Calculated properties

At the HISS level, H interstitial in 1:3:2 (In:Ga:Zn) amorphous In-Ga-Zn oxide (remark: a learned potential made the glass; the activation energy is too high, to judge by measurements) shows a standard deviation over samples of the long-range migration barrier from the deepest site (charge +1) of 0.15 eV.
According to HSE06 (relaxed in HSE06), interstitial hydrogen in amorphous indium tungsten oxide (In:W = 5:1) (remark: a learned potential made the glass; the activation energy is too high, to judge by measurements on In-Ga-Zn oxides) has a standard deviation over samples of the long-range migration barrier from the deepest site (charge +1) of 0.24 eV.